DFT results

[r2SCAN-L] GaRh₆Nb (P4/mmm) (remark: doubtful: it includes the strain energy of another functional's geometry): E_form = -0.42 eV per atom
[HSE06 hybrid DFT] V₅W₄Nb (P4/mmm): E_form = -0.06 eV per atom
[PBEsol+D3(BJ)] Hg₄CdSe₃STe (C222₁) (remark: doubtful: it includes the strain energy of another functional's geometry): E_form = -0.18 eV per atom
[r2SCAN+rVV10] Ge₂H₁₂Al₂N₂ (P2₁/c): E_form = -0.12 eV per atom
[OFR2] ScTe₃ (Cmcm) (remark: doubtful: it includes the strain energy of another functional's geometry): E_form = -0.77 eV per atom
[DFT-LDA] Mn₃Nb₅ (P4/mmm): E_form = -0.07 eV per atom
[DFT (PBEsol)] BiIn₄S₃ (I4/mmm): E_form = -0.32 eV per atom
[HSE06 hybrid DFT] AgNaIn2S4 (I-42m): E_form = -0.75 eV per atom